Simulation summary

When C11b-WSi₂ (112)[11̄0] STGB with interstitial N (1 solute atom per 0.82 nm²) is calculated with DFT-PBEsol (remark: not checked against measurements), the free-surface minus interface segregation energy per solute atom (Rice-Wang, negative = embrittling), with the solute at its as-cleaved surface site is -1.93 eV. We ran DFT-PBEsol on Nb impurity at the Σ9 (221)[11̄0] symmetric tilt grain boundary in body-centered cubic Mo (1 solute atom per 0.89 nm²) (remark: only its sign in r2SCAN was checked against measurements) and found that its free-surface minus interface segregation energy per solute atom (Rice-Wang, negative = embrittling), with the most stable site on either fracture surface is 0.24 eV.